Calculated properties

CaMgSbI, sheet, two layers, turned 180°, I over Ca by HSE06+D3 => calculated Eg (direct) 2.717 eV, interlayer binding energy of the bilayer 0.125 J m⁻²
GaAlSeS, sheet, two layers, turned 180°, Se over Se by DFT-LDA => calculated Eg (direct) 2.066 eV
F1 I2 La1, sheet, bilayer, 0° twist, I atop La by TASK => calculated Eg (direct) 3.806 eV
Ca1 Cl1 S1 Tl1, sheet by HSE12s => calculated Eg (direct) 3.920 eV